First-principles data

FeIn31O32 (I4mm); HSEsol; theoretical E_gap: 1.62 eV
Fe5CoGa2 (Pbam); r2SCAN meta-GGA; theoretical density: 8.21 g/cc; E_hull (compound itself excluded from the hull): 24 meV per atom; cohesive energy of the solid: 4.35 eV per atom; DOS at the Fermi level: 0.37 per eV per atom
V3Ni (Pm-3n); r2SCAN+rVV10; rigidity modulus: 107 GPa; modulus of elasticity in tension: 275 GPa
Sn2Te3 (R-3m); HSE06 hybrid DFT; theoretical E_gap: 0.00 eV
LaScSe3 (Pnma); HSE06+D3; theoretical minimum vertical gap between the valence and conduction bands: 0.55 eV; theoretical Eg^SOC: 0.48 eV; theoretical density: 6.03 g/cc; E_hull (compound itself excluded from the hull): -8 meV per atom
LaCuSi (P63/mmc); r2SCAN meta-GGA; net spin moment: 0.00 μB/atom
NaCuSe (P4/nmm); r2SCAN+rVV10; theoretical density: 5.02 g/cc; E_hull (compound itself excluded from the hull): 35 meV per atom; cohesive energy of the solid: 3.37 eV per atom
NaSi (C2/c), start: r²SCAN; G0W0 from r2SCAN; smallest vertical quasi-particle gap at the G₀W₀ level with an r²SCAN reference: 2.13 eV; ΔEg (direct minus fundamental, G0W0 from r²SCAN): 0.08 eV
MnFe6Co5 (Cmmm), chlorine interstitial (Cl_i); r2SCAN meta-GGA; ΔV on adding one Cl atom: 20.4 Å³; total magnetic moment of the cell with one extra Cl atom relative to the pristine cell: 0.09 Bohr magnetons
Co7NiSi16 (Fm-3m), dilute Bi solute; r2SCAN meta-GGA; solution energy of Bi: 3.14 eV; E_sol(Bi) at the solubility limit: 3.14 eV; change in supercell volume due to one Bi atom: 14.8 Å³
Ra2Ga2O5 (Pbca); r2SCAN meta-GGA; formation enthalpy: -2.44 eV per atom
FeCo2 (110) (P4/mmm); r2SCAN meta-GGA; r2SCAN-calculated oxygen adsorption energy ΔE_O: -0.856 eV
AuCu3-type TmIn3; r2SCAN meta-GGA (remark: 4f moments left out); net spin moment: 0.00 μB/atom
V3MoO4(AsO4)4 (P2); r2SCAN+rVV10; theoretical density: 4.46 g/cc; E_hull (compound itself excluded from the hull): 9 meV per atom; cohesive energy of the solid: 5.07 eV per atom
TaVC (P2_1/m); r2SCAN meta-GGA; theoretical density: 10.86 g/cc; E_hull (compound itself excluded from the hull): 68 meV per atom; cohesive energy of the solid: 7.31 eV per atom; DOS at the Fermi level: 0.31 per eV per atom
AgGaGeSe4 (I-4); r2SCAN meta-GGA; ion-clamped dielectric constant (r²SCAN): 7.71
Ba3Zn2Sb4 (C2/m); r2SCAN meta-GGA; formation enthalpy: -0.93 eV per atom
orthorhombic InS (101); band alignment in G0W0 (on r2SCAN's bands); G₀W₀ ionisation potential (IP): 5.90 eV; EA (G0W0): 4.23 eV; G0W0 driving force for photocatalytic hydrogen evolution at pH 7: -0.20 eV; hole driving force for water oxidation (G0W0, pH 7): 0.65 eV; G₀W₀ minimum band-edge margin for overall water splitting at neutral pH on the lowest-energy surface: -0.20 eV
3R-CuAlO2; r2SCAN meta-GGA (remark: no self-trapped carrier was found); energy gain on self-trapping of an excess electron: 0.00 eV
BaSr(O2)2 (Cmmm); HSE06 hybrid DFT; theoretical E_gap: 4.25 eV
LaIr3Ga2 (10-11) (P6/mmm); r2SCAN meta-GGA; specific surface energy: 1.71 J/m2
Nb3Se4S2 (C2/m); r2SCAN+rVV10; theoretical density: 5.69 g/cc; E_hull (compound itself excluded from the hull): 49 meV per atom; cohesive energy of the solid: 5.18 eV per atom; DOS at the Fermi level: 0.40 per eV per atom
TiMo2Si6 (C222); r2SCAN meta-GGA; formation enthalpy: -0.47 eV per atom
orthorhombic SiP2 (Pbam); r2SCAN+rVV10; formation enthalpy: -0.15 eV per atom
Nb4Ni4Si7 (I4/mmm), (301) surface, no spin; r2SCAN meta-GGA; specific surface energy: 2.08 J/m2
Sr16Al24O49Se3 (F-43m); r2SCAN meta-GGA; formation enthalpy: -3.23 eV per atom
TiTaMo (C2/m); r2SCAN+rVV10; V/N: 16.6 Å^3/atom
MgNiIn (011) (Fddd), treated as non-magnetic; DFT (PBEsol); work function: 3.87 eV
LaNi3PdGa (P2/m); r2SCAN meta-GGA; theoretical density: 8.78 g/cc; E_hull (compound itself excluded from the hull): -11 meV per atom; cohesive energy of the solid: 4.67 eV per atom; DOS at the Fermi level: 0.39 per eV per atom
ZrCu6Si2 (P4/mmm); r2SCAN meta-GGA; net spin moment: 0.00 μB/atom
Zr3Ru4In (R-3m); r2SCAN meta-GGA; rigidity modulus: 89 GPa; modulus of elasticity in tension: 232 GPa
HfTaC2 (I4_1/amd); r2SCAN meta-GGA; bulk modulus K: 293 GPa